ordered In₀.₈Ga₀.₂As (Cm) was studied in r²SCAN, where its a-axis length equals 7.383 Å, its lattice constant b equals 4.264 Å and its c lattice constant equals 17.56 Å.
A neutral silicon monovacancy (site 2 of 6) in ordered TiTa₀.₅Nb₀.₅Si₄ (Cm) (relative to the pure elements, supercell of 24 atoms) was studied in PET-MAD-S 1.6 (machine-learned potential), where its E_f equals 0.1 eV.
ordered W₀.₅Mo₀.₅S₁.₅Se₀.₅ (Cm) was studied in LDA, where its calculated direct gap Eg,dir equals 1.561 eV.
A silicon atom occupying a nitrogen lattice site (next to 4 In, 1 Sc and 1 Y) in yttrium scandium indium nitride (YScInN₃) (I4mm) (site fraction 1/15) was studied in r2SCAN+D3(BJ), where its substitution energy equals 4.6 eV.
The (010) facet of ordered Hf₀.₅Ti₀.₅O₂ (Pc) (d_slab = 14.8 Å) was studied in r²SCAN (remark: doubtful: it includes the strain energy of another functional's geometry), where its surface energy equals 1.6 J/m2.
The (100) surface of TiAsTe (Immm) (5.3 Å film) was studied in PET-OMAD-S (machine-learned potential), where its surface energy equals 1.0 J/m2.
Within GGA-PBE, the (010) facet of ordered NbAs₀.₅P₀.₅ (Pc) (d_slab = 19.1 Å) (remark: doubtful: it includes the strain energy of another functional's geometry) is found to have a surface energy of 1.8 J/m2.
A (110) film of WGeSi (about 9 Å thick, with Ta for the outermost Ge) was studied in GGA-PBE, where its E_vac − EF equals 4.5 eV.
P substituting for S in a sheet of TaS2 (1 in 24) was studied in GGA-PBEsol, where its E_vac − EF equals 5.2 eV.
ordered SnS₀.₅Se₁.₅ (P3m1) was studied in LDA, where its calculated widest DOS gap near the Fermi level EF equals 0.460 eV and its calculated energy separation between the highest filled and lowest empty states equals 0.460 eV.
tin zinc oxide (Sn₃ZnO₄) (Pmm2) was studied in PBE+D3(BJ), where its direction-averaged hole mass mh (harmonic mean) equals 0.678 m0, its shear modulus (VRH average) equals 19.07 GPa, its E_VRH equals 47.77 GPa and its Hill-averaged Poisson ratio equals 0.252.
the Cu-Al compound CuAl₃ (C2/m) was studied in PET-OMAD-S (machine-learned potential), where its E_f equals 0.0 eV per atom.
Within r2SCAN+D3(BJ), a sheet of β-GaSe (P63/mmc) (3 layers) (remark: doubtful) is found to have an electron effective mass m* of 0.15 m0.
A sheet of Tl2O was studied in LDA, where its ionization potential (IP) equals 5.1 eV.
Within revPBE+D3(BJ), the (112̄0) facet of ordered Cd₀.₅Hg₀.₅Se (P3m1) (d_slab = 8.7 Å) is found to have a calculated direct gap Eg,dir of 1.232 eV.
The (112̄0) facet of strontium zirconium oxide (SrZrO₂) (R3m) (d_slab = 7.3 Å) was studied in HSE06@PBE (remark: doubtful: the step to a band edge, which was taken from another method's bands, may not hold here), where its E_vac − E_CBM equals 2.2 eV.